When V<sub>7</sub>Ga<sub>3</sub> in C2/m, #12 is calculated with r2SCAN, the density of states at the Fermi level is 0.55 per eV per atom. We ran r2SCAN on TaFeRhAl in F-43m, #216 and found that its DOS at E<sub>F</sub> with SOC is 0.33 per eV per atom and its cohesive energy with SOC is 5.80 eV/atom.